Computed values

Formula  Symmetry  Theory  Remark  E_f [eV/atom]
Ta2Ti4C3  P3m1  r²SCAN-L  doubtful: it includes the strain energy of another functional's geometry  -0.7
InGaB2As4  Amm2  AM05  -  0.1
Mg2ScGe  P4/mmm  DFT-LDA  -  -0.4
SrLaCo2N2  P-4m2  r2SCAN meta-GGA  doubtful: a missing or small moment may come from starting with too little spin, or none  -0.7
Ti3ReNi2  P4/mmm  r2SCAN meta-GGA  -  -0.4
CsZnInF6  P312  SevenNet-l3i5 (machine-learned potential)  -  -2.6
Y3PS2  P-3m1  PBEsol+SOC  doubtful: it includes the strain energy of another functional's geometry  -2.0
HfRh2Pd  P4/mmm  LAK  -  -0.7
CdRh2  Fd-3m  HSE06 hybrid DFT  -  0.0
IrAu3  I4/mmm  DFT (PBEsol)  -  0.4
VWSb4  Cm  HSE06 hybrid DFT  -  0.0
HgMg3Se4  P-43m  r²SCAN-L  -  -1.1
CdHg3STe3  R3m  HSE06 hybrid DFT  -  -0.3
MgLu3C  Pm-3m  vdW-DF-cx  -  -0.3
Li4CdN2  R-3m  SevenNet-0 (machine-learned potential)  -  -0.3
K2AcLaSe4  P2/m  r²SCAN+SOC  -  -2.1
AgHgPSe4  Pc  rMS-RPBEl  doubtful: it includes the strain energy of another functional's geometry  -0.1
Zn7S2Se3Te2  R3m  AM05  doubtful: it includes the strain energy of another functional's geometry  -0.5
Cu2Si  Immm  DFT-LDA  -  0.0
NaCuC2  P4/mmm  DFT-LDA  -  0.5
Rb2NaNbSe4  I-42m  DFT (PBEsol)  -  -1.0
Sc8Se7S5  C2  rev-vdW-DF2  doubtful: it includes the strain energy of another functional's geometry  -1.9
Li2Al2SeTe3  C2  HSE06 hybrid DFT  -  -0.9
InAl2P2As  I-4m2  DFT (PBEsol)  -  -0.4